DD-PBE0 on HSE06 geometries gives a substitutional gold atom paired with a substitutional carbon atom in diamond cubic elemental silicon [Fd-3m] (charge 0, spin 1/2, about Cs symmetry, nucleus: Si with 4 Si at 2.35 to 2.37 Å, 3.88 Å from the atom with the most spin, mean of 2 alike) (remark: the isotropic part lacks core polarization) a ²⁹Si a_iso of -23.1 MHz and an axial component b of the ²⁹Si hyperfine tensor (A∥ = a + 2b) of -4.67 MHz.
r²SCAN+rVV10 gives EtSH adsorbed on amorphous SiO2 with 4.1 F per nm² (coverage 0.69 per nm², intact) (remark: not checked against measurements; one small patch, and a learned potential made the glass; the surface is metastable, as it has a lower form) a ΔE_ads (negative means binding) of -0.45 eV.
r²SCAN+rVV10//rev-vdW-DF2 predicts that NO-covered Ni/Si-terminated NiSi(111) (1.16 nm² cell) (remark: not checked against measurements; may be too high, as it was run without spin) has a ΔE_ads per adsorbate (mean, 0.9 nm^-2, negative = exothermic) of -2.98 eV.
LAK on r²SCAN geometries gives a Ga atom (bonded to 5 O; 3.98 Å from the defect) at interstitial H (charge +1; as a hydroxyl; nearest metals In at 2.4 Å, In at 2.6 Å, Ga at 2.6 Å, Ga at 2.6 Å and Zn at 2.7 Å) in amorphous oxide with a metal composition of In:Ga:Zn = 3:2:1 (remark: such values missed their lab check; a learned potential made the glass) a NQCC C_Q for Ga-71 of 21.1 MHz.
HSE06 hybrid DFT gives aluminum substituting for gallium paired with nitrogen substituting for oxygen in indium gallium zinc oxide [P2/m] (Ga and Zn ordered in rows, charge +2, spin 1/2, on the O site with 2 Ga and 2 Zn at a mean 1.99 Å, about Cs symmetry, nucleus: Zn with 3 O at 1.97 to 1.98 Å and 1 N at 2.12 Å, 2.12 Å from the atom with the most spin, mean of 2 alike) (remark: the isotropic part lacks core polarization) a ⁶⁷Zn isotropic hyperfine interaction A_iso of 18.7 MHz and a b(⁶⁷Zn) (hyperfine convention A∥ = a + 2b) of 4.63 MHz.
r²SCAN + SOC predicts that La3Pd5Si [Imma] (r2SCAN structure, axes a < c < b) has a (ρ₀λ)_a, constant mean free path of 26.2 ×10⁻¹⁶ Ω m², a ρ₀λ product along b (constant mean free path approximation) of 34.6 ×10⁻¹⁶ Ω m², a ρ₀λ product along c (constant mean free path approximation) of 35.0 ×10⁻¹⁶ Ω m² and a constant-mean-free-path ρλ (harmonic mean over the three principal axes) of 31.3 ×10⁻¹⁶ Ω m².
GGA-PBEsol predicts that the band of the rock of CH3 bonded to C (mixed with the rock of CH2 bonded to C and N; the 3rd highest in wavenumber of 3 such; 2 modes per cell) at the reacting site after the step N-H* + Hf(NEtMe)4 → N-Hf(NEtMe)3* + HNEtMe on NH2/NH-terminated β-Si3N4(0001) (6.0 NH2 nm⁻², 6.0 NH nm⁻²) (1.5 nm² cell) (remark: not checked against measurements; the product may have lower forms; rough, from few k-points) has an in-plane infrared intensity Ix + Iy per cell of 10 km/mol.
HSE06 ΔSCF on r²SCAN+rVV10 geometries predicts that a Hf atom (in C9H24HfN3O3; bonded to 3 N, and to 2 O of the surface) of the adsorbed product of the step O-Hf(NEtMe)3* + O3 → O-Hf(NEtMe)2(NMeCHMe-OOOH)* (earlier: Hf(NEtMe)4 binds at O-H and loses NEtMe as HNEtMe) on hydroxylated monoclinic HfO2(-111), with 2.3 terminal OH and 2.3 bridging OH per nm² (coverage 0.76 per nm²) (remark: not checked against measurements; the product may have lower forms; less sure for a transition metal in a compound) has a ΔEB(Hf 4f7/2) relative to Hf with 4 N nearest neighbors in gas-phase Hf(NEtMe)4 of 0.69 eV.
RPBE gives Ni at the Σ5 (210)[001] symmetric tilt grain boundary in bcc Mo (one solute atom per 0.89 nm²) (remark: only its sign in r2SCAN was checked against measurements) a solute-induced change in the work of separation per solute atom in the Rice-Wang model, lowest-energy site on either fracture surface (negative = embrittling) of -0.34 eV.
r²SCAN-D4//PBE0-D3(BJ) gives the gas-phase reaction Cd(NEtMe)2 → Cd(NHMe)(NEtMe) + C2H4 (remark: not checked against measurements) a reaction enthalpy at 298 K of 89.6 kJ mol⁻¹.
r²SCAN+rVV10 predicts that wz-AlN:In,Y with 4.17% In and 4.17% Y as percentages of all cation sites (stress-free, one quasi-random Al44In2Y2N48 cell, single domain) (remark: this method missed its lab check) has a piezoelectric charge constant d33 of 6.1 pm/V, a piezoelectric charge constant d31 of -2.5 pm/V, a piezoelectric charge constant d15 of -3.1 pm/V and a d33,f of a substrate-clamped film along the c axis of 4.46 pm/V.
ωB97M(2)//PBE0-D3(BJ) gives the gas-phase reaction La(NMe2)3 → La(NMe2)2 + NMe2 (remark: not checked against measurements) a BDE_298 of 326.5 kJ mol⁻¹.